Simulation summary

| Crystal | Method | Remark | Result |
|---|---|---|---|
| diffusion of Zn along the Σ9 (221)[1-10] symmetric tilt grain boundary of fcc Al | DFT-PBEsol | the same calculation in r2SCAN missed its lab check | activation energy including any defect formation (along [1-10]) 0.64 eV; activation energy including any defect formation (along [11-4]) 0.96 eV; activation energy in the easiest direction minus the bulk's -0.65 eV; activation energy in the easiest direction minus the bulk's, plus the segregation energy -0.79 eV |
| diffusion of O along the Σ9 (114)[1-10] symmetric tilt grain boundary of fcc Rh | DFT-PBEsol | the same calculation in r2SCAN missed its lab check | activation energy including any defect formation (along [1-10]) 1.00 eV; activation energy including any defect formation (along [22-1]) 1.72 eV; activation energy in the easiest direction minus the bulk's -0.48 eV; activation energy in the easiest direction minus the bulk's, plus the segregation energy -1.78 eV |
| diffusion of Ag along the Σ9 (221)[1-10] symmetric tilt grain boundary of fcc Cu | DFT-r2SCAN | this method missed its lab check; may depend on the cell's width | activation energy including any defect formation (along [1-10]) 0.82 eV; activation energy in the easiest direction minus the bulk's -0.98 eV; activation energy in the easiest direction minus the bulk's, plus the segregation energy -1.22 eV |
| Ni diffusion along the Σ9 (114)[1-10] symmetric tilt grain boundary in bcc W | DFT-PBEsol | the same calculation in r2SCAN missed its lab check; may depend on the cell's width | activation energy including any defect formation (along [22-1]) 4.37 eV; activation energy in the easiest direction minus the bulk's -2.87 eV; activation energy in the easiest direction minus the bulk's, plus the segregation energy -4.49 eV |